When an Au(Mg) center in ordered Mg₀.₇₅Hg₀.₂₅S in P-43m is calculated with r2SCAN, against HSE06's band edges, the donor ionization energy ΔED from the conduction band edge is 2.18 eV, the energy of the defect's acceptor level (E_VBM = 0) is 1.41 eV, the depth of the defect's deepest level from the nearer band edge is 1.41 eV, the defect emission peak energy is 1.04 eV and the classical energy barrier to non-radiative capture at the defect is 0.52 eV.

When Ti₃SiN₂ in P6₃/mmc is calculated with r2SCAN, the elongation of the equilibrium crystal habit is 1.65, the flatness of the equilibrium crystal shape is 1, the fraction of the Wulff shape covered by the predominant {hkl} family is 52 %, the average surface energy γ_avg of the Wulff particle is 1.93 J m-2, the E_f of a 5 nm nanoparticle is -1.339 eV/atom and the Wulff shape sphericity Ψ is 0.91.

When Hf₃N in R-3c is calculated with r2SCAN+rVV10, the V/N is 17.2 A^3/atom.

When the (010) surface of Fe6GaAl5 in C2/m is calculated with r2SCAN, the surface formation energy is 1.68 J m-2.

We ran r2SCAN on the (015) surface of Ir2Al3 in Immm and found that its surface formation energy is 1.70 J m-2.

We ran r2SCAN on BaRh₃As₂ in C2/m and found that its heat of formation is -0.75 eV/atom.

We ran r2SCAN on α-Ti in P63/mmc and found that its net magnetic moment μ is 0.00 μB per atom.

We ran r2SCAN on the (11-1) facet of Mg₁₅NbSi₁₆O₄₈ in Cm (remark: perhaps lowered by a distortion) and found that its surface formation energy is 0.92 J m-2.